| Compound | Case | Functional | Remark | Segregation energy from a substitutional site in bulk WSi2 (negative if bound) (most stable site) [eV] |
|---|---|---|---|---|
| S-for-Si substitution at the (211) twin boundary in C11b WSi2 | one solute atom per 0.85 nm² | RPBE | not checked against measurements | -1.21 |